Computed values

the gas-phase dissociation P(NCO)3 → P(NCO)2 + NCO; B2GP-PLYP-D3(BJ)//ωB97X-D3(BJ) (remark: not checked against measurements); D_0 3.71 eV